Simulation summary

crystal; symmetry; system; method; remark; result; experimental value
NaFeHf2O6; #38; -; WC; "not the ground state; doubtful: it includes the strain energy of another functional's geometry"; formation enthalpy -2.41 eV atom⁻¹; -
Ti8Al2C3N3; #156; -; GGA-PBE; -; formation enthalpy -1.16 eV atom⁻¹; -
YRu3SnSi; #187; -; GGA-PBEsol; doubtful: it includes the strain energy of another functional's geometry; formation enthalpy -0.33 eV atom⁻¹; -
ordered Ca0.5Ba0.5SnO3; #123; -; GGA-PBE; -; "c33 267.5 GPa; c44 70.04 GPa; Poisson's ratio νH in the Hill approximation 0.257; longitudinal wave velocity of the polycrystalline aggregate 6.410 km s⁻¹; polycrystalline transverse sound velocity 3.664 km s⁻¹; Debye temperature from elastic constants 502.3 K"; -
ordered Sn0.25Si0.25Ge0.5; #6; +3% shear strain between [001] and [010]; GGA-PBE; -; calculated energy gap 0.00 eV; -
BiNbO4; #119; at 20 GPa; GGA-PBE; -; "cell parameter a 3.904 angstrom; cell length c 11.32 angstrom; density 7.040 g/cm³; avg. NN distance rNN 1.989 angstrom; smallest first-neighbour distance of oxygen 1.949 angstrom; first-shell O bond distance (max.) 2.142 angstrom"; BiNbO4 (phase not stated) at ambient pressure: density = 7.297 g/cm³ (from XRD lattice parameters)
Ta2O5; #65; +4.5% uniaxial strain along [100], other dimensions held; GGA-PBEsol; doubtful; electron band mass 0.40 m_e; -
Pb2ZrHfO6; P4mm; -; RPBE; -; electron band mass 0.35 m_e; -
MgZnO2; P3m1; -1% biaxial strain in the (0001) plane; GGA-PBEsol; -; electron band mass 0.27 m_e; -
ordered Ga0.5Al0.5N; #156; -; revPBE; -; calculated energy gap 2.61 eV; -
Ti3HfCN3; #160; +3% biaxial strain in the (0001) plane; r²SCAN; -; "average DOS within approximately ±0.2 eV of the Fermi level 0.367 states/eV per atom; strain energy 29.63 meV atom⁻¹; average of the two in-plane principal stresses (tension taken as positive) 14.90 GPa"; -
Na6AsPO8; #195; at 2.5 GPa; mBJ; doubtful; reciprocal of the direction-averaged inverse hole effective mass 8.236 m_e; -